First-principles data

When rutile TiO2 with 1 Ti replaced by Ca and 1 oxygen vacancy in a supercell of 16 formula units (lowest arrangement found, stress-free, space group Fmm2, the ideal rutile cell's axes a ≤ b) is calculated with PBEsol (remark: the same calculation in r2SCAN+rVV10 missed its lab check; the rutile cell can't hold a distortion that may lower it; the cell is polar, so this may be a frozen ferroelectric's response; undoped rutile TiO2 comes out much too soft), the frequency of the soft mode polarized along a is 79 1/cm, the soft-mode frequency (E ∥ b) is 79 1/cm, the soft-mode wavenumber along c is 53 1/cm, the proportion of the ionic dielectric response along a arising from the soft phonon is 0.34, the fraction of the b-axis ionic permittivity due to the soft mode is 0.34 and the soft-mode fraction of the ionic dielectric constant along c is 0.62.
When an H atom (of a hydroxyl; nearest O at 0.979 and 1.92 Å; its O has Zn at 1.94 Å (which has 4 O), Zn at 2.07 Å (3 O), Ga at 2.34 Å (5 O)) at interstitial H (charge -1; as a hydroxyl; nearest metals Zn at 2.4 Å, Zn at 2.5 Å, Ga at 2.8 Å, Ga at 2.9 Å and Zn at 2.9 Å) in non-crystalline In–Ga–Zn oxide with [In]:[Ga]:[Zn] = 1:3:6 is calculated with r²SCAN (remark: such values missed their lab check, which had only other elements; a learned potential made the glass; it may ionize in a larger cell; metals trap two of the electrons, and in HSE06 such forms are almost never as stable as charge +1), the C_Q (e²qQ/h) of ²H is 0.254 MHz and the asymmetry parameter of the nuclear quadrupole interaction is 0.05.
When the etch reaction NiCl2(s) + 2 CH3SH(g) → Ni(SCH3)2(g) + 2 HCl(g) of NiCl2 bulk phase (R-3m) is calculated with rev-vdW-DF2//r2SCAN+rVV10 (remark: only r2SCAN+rVV10 has a lab check's verdict; another spin state is close in energy), the energy of the overall reaction per atom removed is 2.67 eV.
We ran scalar-relativistic ωB97M-V on an isolated system of one neutral neon atom and one neutral indium atom (lowest-lying state found, central collision (b = 0), energy in the centre-of-mass frame) (remark: not checked against measurements) and found that its distance of closest approach at 1 eV is 2.086 Å, its distance of closest approach at 3 eV is 1.788 Å, its distance of closest approach at 10 eV is 1.487 Å, its distance of closest approach at 30 eV is 1.238 Å, its distance of closest approach at 100 eV is 0.973 Å and its distance of closest approach at 300 eV is 0.720 Å.
We ran rev-vdW-DF2//r2SCAN+rVV10 on the reaction RuO4 → RuO4* (between the inhibitors) at a full inhibitor layer of butylamine (bound by BuNH2 → C4H10N* + ½ H2; 6.1 per nm²) on bare Cu(111) (1.48 nm² cell) (remark: not checked against measurements) and found that its reaction energy with the products still adsorbed, referenced to the separated reactants is -1.49 eV.
We ran r2SCAN on r2SCAN+rVV10 geometries on a C atom (in C8H10O2Ru; bonded to O and Ru, and to 3 Co of the surface; one of 2 alike) of the adsorbed product of the step Ru(dmbd)(CO)3 → Ru(dmbd)(CO)2* + CO* (dmbd = 2,3-dimethylbutadiene) on adsorbate-free Co(0001) (1.19 nm⁻² coverage) (remark: the product may have lower forms) and found that its Bader atomic charge q(C) in the electronic ground state is 0.47 e, its Bader charge on C in the core-hole state, including the charge of the hole is -0.23 e and its screening electrons gained by the adsorbate with the core hole (Bader count, which overstates charge transfer) is 1.07.
When the reaction H2(g) + Br* → H* + HBr(g) (exchange with a surface group; the two bonds swap partners) at a surface Si atom on Br-terminated Si(111) (surface supercell of 1.15 nm²) is calculated with transition-state theory on RPBE//r2SCAN+rVV10 (remark: not checked against measurements; a higher saddle may lie on the way), the decadic logarithm of the rate per available site in 1/s, from the gas phase over the barrier, at 1 Torr and 400 °C is -14.0, the decadic logarithm of the rate per available site in 1/s, from the gas phase over the barrier, at 1 Torr and 600 °C is -9.9, the decadic logarithm of the rate per available site in 1/s, from the gas phase over the barrier, at 1 Torr and 800 °C is -7.3 and the decadic logarithm of the rate per available site in 1/s, from the gas phase over the barrier, at 1 Torr and 1000 °C is -5.5.
We ran RPBE//rev-vdW-DF2 on the reaction WOCl4(g) + 5 SiH4(g) → WSi2(s) + 2 SiCl2(g) + SiO(g) + 10 H2(g) (remark: this method missed its lab check, putting depositions too far uphill) and found that its reaction energy without zero-point or thermal corrections is 1.49 eV, its reaction free energy ΔG(T = 200 °C, pi = 1 bar for each gas) is -2.91 eV, its reaction free energy ΔG(T = 300 °C, pi = 1 bar for each gas) is -3.74 eV and its reaction free energy ΔG(T = 400 °C, pi = 1 bar for each gas) is -4.59 eV.
We ran ωB97M-V/SMD//B3LYP-D4 with no outer waters on the [Ru(C3H4N2)(H2O)5]2+ cation in aqueous media (octahedral, singlet, ligand bound by 1 ring N, protonated at ring N; ligand, in any protonation state: imidazole) and found that its HOMO energy is -8.126 eV, its LUMO level (possibly a diffuse orbital) is 0.404 eV, its solvation free energy (continuum model) is -829.9 kJ/mol and its dipole moment in the center-of-mass frame is 7.03 D.
When gaseous Pt(PMe3)4 is calculated with PBE0-D3(BJ), the distance from the central Pt to the ligand P atom is 2.271 Å, the partial charge on the central Pt from IAO population analysis is 0.10 e and the QTAIM charge on the central Pt is -0.64 e.
We ran CCSD(T)//PBE0-D3(BJ) on the gas-phase reaction Al(CH3)Br2 → AlBr2 + CH3 (remark: not checked against measurements) and found that its molar reaction enthalpy at 298 K is 342.5 kJ/mol.
When the gas-phase dissociation RhMeF → RhF + CH3 is calculated with CCSD(T)//ωB97X-D3(BJ) (remark: not checked against measurements), the bond dissociation energy (BDE) at 0 K is 2.25 eV.
When gaseous c-C5F8 (name: octafluorocyclopentene) is calculated with binary-encounter-Bethe (BEB) theory on Hartree-Fock orbitals with an ωB97M-V threshold (remark: not checked against measurements), the total ionization cross section at an incident electron energy of 100 eV is 13.4 Å², the total ionization cross section at an incident electron energy of 200 eV is 12.6 Å², the total ionization cross section at an incident electron energy of 500 eV is 8.53 Å² and the total ionization cross section at an incident electron energy of 1000 eV is 5.49 Å².
When an unsupported (011) nanosheet comprising 8 cationic layers of orthorhombic Pca21-ZrO2 (polar direction c, 38 Å² surface cell with 1 H⁺ attached to the negative face and 1 NH2⁻ to the positive face) is calculated with LDA on r2SCAN+rVV10 geometries (remark: not checked against measurements), the surface formation energy (mean of both faces, relative to the crystal and free NH3 at 0 K) is 1.35 J/m², the total energy referenced to the bulk monoclinic (P21/c) crystal and isolated NH3 molecules at T = 0 K is 438.8 meV per cation and the bulk energy of the parent phase with respect to monoclinic P21/c bulk is 40.1 meV per cation.
We ran r2SCAN-D4//ωB97X-D3(BJ) on Cl atom elimination from AsClBr upon gas-phase electron capture to leave the AsBr⁻ anion (remark: not checked against measurements) and found that its reaction threshold energy from thermochemistry at 0 K is 1.90 eV.
When the gas-phase dissociative ionization e⁻ + HfEt(NMe2) → Hf(NMe2) + C2H5⁺ + 2 e⁻ is calculated with ωB97M-V//ωB97X-D3(BJ) (remark: not checked against measurements; the spin-orbit correction may lower a closed shell slightly too much), the reaction threshold energy from thermochemistry at 0 K is 10.77 eV.
When interstitial O at the metastable form of the coincidence interface of RuAl(110) with O-terminated α-quartz SiO2(0001) (solute coverage 1 atom per 1.26 nm², 10:6 coincidence cell, 0° rotation, SiO2 strained 1.1% and -1%) is calculated with r²SCAN (remark: this method missed its lab check; an idealized interface, with no sites tried inside the SiO2; the partner has distorted; the clean interface may be only metastable; may not be fully relaxed; the host has moments that may be an artifact; the interface was relaxed in a higher electronic state; the conductor would break within itself first; the fracture surfaces are metastable; the bare oxygen-rich face may have a lower form), the Rice-Wang change in work of separation per solute atom, solute on the RuAl fracture surface (negative if embrittling) is -0.93 eV and the areal change in work of separation caused by the solute (negative if embrittling), solute on the RuAl fracture surface is -0.12 J/m².
We ran PBE0-D3(BJ) on r2SCAN+rVV10 geometries on the reaction Si-O + HBr → Si-Br + H-O of one molecule with one Si-O bond in PSG with a 1:8 P:Si atomic ratio (modeled as Si32P4O74) (attack on the Si of an SiO4 unit at one 1.63 Å bond chosen for a low saddle point, leaving O shared by 2 Si with a bridging angle of 127°) (remark: the same calculation in r2SCAN+rVV10 missed its lab check on reaction energies; the glass is a bond-switching model) and found that its ΔE_rxn (vs. free molecule + empty glass, negative = favourable) is 0.22 eV.
When the reaction [C4H10O3P]* + Ru(tmm)(CO)3 → [C4H10O3P]Ru(tmm)(CO)2* + CO (Ru(tmm)(CO)3 = tricarbonyl(trimethylenemethane)ruthenium) at a full inhibitor layer of butylphosphonic acid (bound by BuPO3H2 + OH* → PC4H10O3* + H2O; 3.4 per nm²), less one molecule per cell, on amorphous SiO2 surface with an OH density of 4.1 nm⁻² (surface cell area 1.45 nm², p = 10 Pa) is calculated with transition-state theory on HSE06-D3(BJ)//r2SCAN+rVV10 (remark: not checked against measurements; one patch of a glass that a learned potential made; the slab has a lower form; with estimated vibrations), the Ea for desorption of the gaseous product (Arrhenius, 250 °C) is 0.24 eV and the log10 of the desorption rate constant of the gaseous product in s⁻¹ at 250 °C is 12.8.
When the aqueous oxidation of the Ge-Si bond of GeH-Si at a corner of a ten-atom cage cut from silicon and capped with H, as on a (111) face, with Si elsewhere (a cluster model of SiGe) by HO2⁻ (1 M etchant, +3 explicit H2O, multi-step oxidation) is calculated with ωB97M-V/SMD//B3LYP-D4 (remark: this method missed its lab check), the electronic energy of the reactant complex relative to the isolated reactants is -35.3 kJ/mol, the ΔE‡_el (separated reactants → TS1, Si-O bond formation) is -10.7 kJ/mol, the electronic energy of the intermediate relative to the separated reactants (with the bond whole) is -56.8 kJ/mol, the electronic energy of the second transition state relative to the separated reactants (Ge-O forms, Ge-Si breaks and O-O breaks) is -13.1 kJ/mol and the electronic energy of the exit-channel complex relative to the separated-reactant asymptote is -443.2 kJ/mol.
When the gas-phase reaction SiH3(CH2SiMe3) → SiH2 + SiMe4 is calculated with ωB97M(2)//PBE0-D3(BJ), the enthalpy change of the reaction at 298 K is 234.4 kJ/mol.
When the reaction Mo(C6H6)2* + O* → Mo(cyclo[CCHCHCHCHCH])(C6H6)* + OH* on Mo(110) is calculated with rev-vdW-DF2, the C-H bond length in the transition state (breaking bond) is 1.52 Å, the length of the forming H-O bond in the transition state is 1.19 Å, the imaginary frequency of the transition state (magnitude, rigid slab) is 1266 1/cm, the transition-state net Bader charge of the adsorbate is -1.51 e and the ZPVE correction to the forward barrier height is -0.11 eV.
When I⁻ formation from gas-phase PtI by electron attachment with loss of atomic Pt is calculated with CCSD(T)//ωB97X-D3(BJ) (remark: not checked against measurements; includes a large, rough spin-orbit shift; a ground state's spin is unsure), the reaction threshold energy from thermochemistry at 0 K is -0.45 eV.
When the band of the O-H stretch of hydrogen-bonded OH bonded to two Al (one mode per cell) at the reacting site after the step O-MoF5* + H2O → O-MoF4(OH)* + HF (earlier: MoF6 binds at O-H and loses F as HF) on hydroxylated α-Al2O3(0001), with 15.3 bridging OH per nm² (1.4 nm² cell) is calculated with PBEsol (remark: such values missed their lab check in r2SCAN+rVV10; the product may have lower forms), the harm. freq. is 3561 1/cm.